Calculated properties

Crystal & Functional & Result \\
\hline
SnS:Tl ([Tl] = 10^18.21 cm⁻³, growth temperature 550 °C, anion share 1) & our DFT code (r²SCAN) & log10 of the p-type carrier density in 1/cm³ 20.15; log10 of the number of compensating elementary charges per cm³ 13.9; log10 concentration at the solubility limit (at./cm³) 20.44; dopant supersaturation -0.456 eV \\
WS2, doped with 10^20.46 cm⁻³ Nb, grown at 1100 °C with anion share 0.92 & VASP (PBEsol with hybrid band edges) & log10 of the p-type carrier density in 1/cm³ 20.46; dopant supersaturation -0.0807 eV \\